Compound, Case, Theory, Remark, Calculated lattice-strain component of ΔEg upon doping [eV]
"diamond:Si (Fd-3m host, 1.56% Si occupancy of the C sites, 2.8×10²¹ dopants per cm³)", "periodic charge-neutral doping, pristine r2SCAN lattice constants", DFT (r2SCAN), not checked against measurements, -0.058
"B-doped GaAs (F-43m, 3.4×10²⁰ cm⁻³, 1.56% of Ga sites substituted)", "periodic charge-neutral doping, pristine r2SCAN lattice constants", DFT (r2SCAN), not checked against measurements, 0.058